Calculated properties

MoSeTe (space group No. 160), under biaxial strain of +3% in the (0001) plane, other dimensions fixed | DFT-HSE06 | calculated energy band gap: 0.88 eV
Te (space group P3121), +4.5% shear strain between [0001] and [1-100] | DFT-HSE06 | calculated energy band gap: 0.81 eV; vs experiment: unstrained Te (hexagonal, P3121): band gap 0.33 eV
Hf2PtS5Se (space group P3m1) | DD-RSH-CAM | calculated energy band gap: 1.25 eV
Si7C (space group No. 115), 5 GPa | DFT-PBEsol | calculated energy band gap: 0.00 eV
Nb2Ta2Hf4SiGe3 (space group No. 5) | DFT-HSE06 | calculated energy band gap: 0.00 eV
ordered Ga0.2Al0.8N (space group No. 71), +3% [010] uniaxial strain | DFT-HSE06 | calculated energy band gap: 4.21 eV
LuBi2O4F (space group No. 12) | r2SCAN+D3(BJ)-ATM | calculated energy band gap: 2.69 eV
NiCuBa2O4 (space group No. 12), ε_biax = -2% in the (001) plane | r2SCAN+rVV10 | calculated energy band gap: 1.00 eV